{"compound": "oxygen-deficient ferroelectric o-phase Hf₀.₂₅Zr₀.₇₅O₂ (Pca2_1), uncompensated, O-site vacancy fraction 6.25%", "system": "stress-free, one quasi-random Zr24Hf8O60 cell", "method": "r²SCAN+rVV10", "remark": "not checked against measurements", "one third of the trace of the static dielectric tensor at fixed strain": 24.5, "ε∞ (mean)": 6.03, "κ along the long axis a (static, fixed strain)": 21.3, "b-axis static k value at fixed strain": 25.8, "static dielectric tensor component ε33 at fixed strain, with 3 along the polar axis c": 26.4}
{"compound": "aluminum nitride", "system": "Si-for-Al substitution, charge 0, spin 1/2, about Cs symmetry, nucleus: Si with 4 N at 1.80 to 1.89 Å, part of the defect and with the most spin", "method": "PBEsol on HSE06 geometries", "remark": "this charge is never the stable one; the isotropic part lacks core polarization", "A_iso(²⁹Si) [MHz]": -111, "axial component b of the ²⁹Si hyperfine tensor (A∥ = a + 2b) [MHz]": -14.8}
{"compound": "gas-phase dissociative ionization e⁻ + ZnMeF → ZnMe⁺ + F + 2 e⁻", "method": "PBE0-D3(BJ)//ωB97X-D3(BJ)", "remark": "not checked against measurements", "0 K thermochemical threshold energy [eV]": 12.66}
{"compound": "interstitial O₂ molecule in 5:1:3 amorphous In-Ga-Zn oxide (ratio In:Ga:Zn)", "system": "Fermi level at the conduction band minimum, against O2 gas", "method": "HSE06 (relaxed in HSE06)", "remark": "a learned potential made the glass; not checked against measurements, and a related check on crystals missed; without dispersion", "SD of E_f over sites next to voids (q = 0) [eV]": 0.53, "SD of E_f over sites next to voids (q = -1) [eV]": 0.31, "SD of E_f over sites next to voids (q = -2) [eV]": 0.27}
{"compound": "a-InGaZnO (In:Ga:Zn = 4:1:1)", "system": "metal with a share of the trapped electrons at an O vacancy (charge 0)", "method": "LAK on r²SCAN geometries", "remark": "such values missed their lab check; a learned potential made the glass; some sites aren't minima in HSE06", "gallium-71 quadrupolar coupling magnitude C_Q averaged across 5 sites where the atom is gallium [MHz]": 16.2, "absolute ⁷¹Ga C_Q (lowest of 5 sites where that metal is Ga) [MHz]": 11.0, "magnitude of the strongest ⁷¹Ga NMR quadrupolar coupling C_Q among 5 such Ga sites [MHz]": 19.9, "1σ dispersion of the absolute quadrupole coupling constant C_Q of gallium-71 over 5 sites occupied by gallium [MHz]": 3.2}
{"compound": "third transition state for cleavage of the Hf–O bond in the HfO₂ cluster model Hf(OH)₃-OHf(OH)₃ by HF₂⁻ in aqueous solution", "system": "2 further explicit waters, etchant at 1 mol/L, a path on which the metal first binds the new group; at this point: Hf-F forms", "method": "ωB97M-V/SMD//B3LYP-D4", "Hf–O(leaving group) Wiberg bond index": 0.48, "IAO net charge q(Hf) of the central atom [e]": 1.83, "IAO charge q(O) of the leaving atom [e]": -0.82, "Wiberg bond index of the forming Hf–F bond": 0.06}
{"compound": "low quartz (silicon dioxide)", "system": "defect pair of a Sn-for-Si substitution and a C-for-O substitution, charge +1, spin 1/2, about C1 symmetry, nucleus: O with 2 Si at 1.62 Å, 3.04 Å from the atom with the most spin", "method": "HSE06", "remark": "this charge is never the stable one", "¹⁷O Fermi contact term [MHz]": -9.48, "oxygen-17 anisotropic hyperfine constant b, defined by A∥ = a + 2b [MHz]": -1.08, "¹⁷O quadrupole coupling constant [MHz]": -6.15, "EFG asymmetry parameter η": 0.07, "Voronoi atomic spin population ρ [electrons]": 0.006, "atomic s spin population ρs (PAW sphere) [electrons]": 0.001}
{"compound": "4H-SiC", "space_group": "P63mc", "system": "interstitial C next to interstitial N, 4H polytype, charge +1, Cs symmetry, local vibrational mode: the highest of 5", "method": "RPBE at r²SCAN's lattice", "vibrational frequency in the harmonic approximation [cm^-1]": 1596}
{"compound": "solid Mo(C4H6)3 (C4H6 has SMILES C=CC=C)", "system": "molecular crystal, space group P63/m, 2 formula units per primitive cell, an ordered model of a disordered crystal", "method": "rev-vdW-DF2", "remark": "this method missed its lab check on differences between like compounds; melting and decomposition are ignored; this method overstates metal-organics' vapor pressures, on average over tenfold; this functional's sublimation energies depend on the pseudopotentials", "log10 of the vapor pressure in Pa at 25 °C": -1.6, "log10 of the vapor pressure in Pa at 75 °C": 0.7, "log10 of the vapor pressure in Pa at 125 °C": 2.4, "log10 of the vapor pressure in Pa at 175 °C": 3.7, "equilibrium sublimation temperature at p = 1 Torr [K]": 390}
{"compound": "F-terminated m-HfO₂(1̄11) (18.3 F nm⁻²)", "system": "surface O atom (bonded to 3 Hf; 4.7 Å below the adsorbate-free surface's top heavy atom; one of 3 alike) beside intact adsorbed aniline, coverage 0.76 per nm²", "method": "r²SCAN+rVV10", "remark": "the surface is metastable, as it has a lower form; a bond of the surface opens", "shortest O-Hf bond distance [Å]": 2.04, "longest O–Hf bond [Å]": 2.10}
{"compound": "dissociation of adsorbed CH₃CHCH into adsorbed CH₃CCH and H on Mo(321)", "method": "rev-vdW-DF2", "remark": "this method missed its lab check; no saddle was found on the path", "peak energy of the proposed reaction pathway with respect to the adsorbed reactant [eV]": 0.16}
{"compound": "otherwise bare Si(001)-2×1 with one As atom in the nearest like top site that isn't bonded to the site", "system": "reaction Cl* + H* → HCl(g) (recombinative desorption) at the two atoms of one dimer (Si-Cl and Si-H), 2.36 nm² cell", "method": "r²SCAN+rVV10", "remark": "the saddle may be that of another motion", "zero-point vibrational energy correction to the barrier height [eV]": -0.05}